First-principles data

- a-InGaZnO (In:Ga:Zn = 5:1:3), O atom (bonded to 3 In and 1 Zn; 3.27 Å from the defect) at interstitial H (charge -1; as H on metal; nearest metals Zn at 1.7 Å, In at 2.0 Å, In at 3.0 Å, Zn at 3.1 Å and In at 3.5 Å): HSE06 on r²SCAN geometries (remark: such values missed their lab check; a learned potential made the glass; usually not the lowest form at this charge) electric quadrupole coupling constant C_Q of the O-17 nucleus 3.67 MHz
- a-InGaZnO (In:Ga:Zn = 1:3:6), O atom (bonded to 1 In, 1 Ga and 1 Zn; 2.82 Å from the defect) at an O vacancy holding one H (charge -1; as H on metal; the missing O was bonded to 1 In, 1 Ga and 1 Zn; nearest metals Ga at 2.1 Å, Zn at 2.3 Å, Zn at 3.1 Å, In at 3.4 Å and Zn at 3.5 Å): LAK on r²SCAN geometries (remark: such values missed their lab check; a learned potential made the glass; it may ionize in a larger cell; metals trap two of the electrons, and in HSE06 such forms are almost never as stable as charge +1) electric quadrupole coupling constant C_Q of the O-17 nucleus 3.97 MHz
- amorphous-phase InGaZnO$_{4}$, O atom (bonded to 2 In and 2 Ga; 3.12 Å from the defect) at an O vacancy holding one H (charge +1; as H on metal; the missing O was bonded to 3 In and 1 Zn; nearest metals Zn at 1.8 Å, In at 2.2 Å, In at 2.3 Å, In at 2.5 Å and Zn at 3.0 Å): r²SCAN (remark: such values missed their lab check; a learned potential made the glass) electric quadrupole coupling constant C_Q of the O-17 nucleus 3.06 MHz, asymmetry parameter of the nuclear quadrupole interaction 0.31
- amorphous ternary oxide containing indium and gallium in a mole ratio of 1 to 1, O atom (neighbours Ga at 1.84 Å (which has 4 O), In at 2.08 Å (6 O), In at 2.10 Å (5 O); 2.47 Å from the defect) at an O vacancy (charge 0; the missing O was bonded to 3 In and 1 Ga; nearest metals Ga at 1.7 Å, In at 2.0 Å, In at 2.5 Å, In at 2.7 Å and In at 3.2 Å): HSE06 on r²SCAN geometries (remark: such values missed their lab check; a learned potential made the glass; it may ionize in a larger cell) electric quadrupole coupling constant C_Q of the O-17 nucleus 5.52 MHz, asymmetry parameter of the nuclear quadrupole interaction 0.21
- amorphous Ga2O3, O atom (bonded to 3 Ga at 1.87 to 1.98 Å), defect-free, quenched sample 3: r²SCAN with semicore states (remark: such values missed their lab check; a learned potential made the glass) electric quadrupole coupling constant C_Q of the O-17 nucleus 4.91 MHz
- amorphous In-Ga-Zn oxide (In:Ga:Zn = 1:4:1), O atom (bonded to 3 In at 2.03 to 2.10 Å), defect-free, quenched sample 2: HSE06 on r²SCAN geometries (remark: such values missed their lab check; a learned potential made the glass) electric quadrupole coupling constant C_Q of the O-17 nucleus 6.53 MHz
- a-InGaZnO (In:Ga:Zn = 2:1:1), O atom (bonded to 3 In; 3.07 Å from the defect) at an O vacancy (charge 0; the missing O was bonded to 3 In and 1 Ga; nearest metals In at 1.8 Å, Ga at 1.9 Å, In at 2.6 Å, In at 3.4 Å and In at 3.6 Å): r²SCAN (remark: such values missed their lab check; a learned potential made the glass) electric quadrupole coupling constant C_Q of the O-17 nucleus 4.99 MHz, asymmetry parameter of the nuclear quadrupole interaction 0.71
- a-InGaZnO (In:Ga:Zn = 2:2:1), O atom (bonded to 2 In, 1 Ga and 1 Zn at 1.92 to 2.27 Å), undefected host, quenched structure no. 7: r²SCAN (remark: such values missed their lab check; a learned potential made the glass) electric quadrupole coupling constant C_Q of the O-17 nucleus 2.00 MHz, asymmetry parameter of the nuclear quadrupole interaction 0.16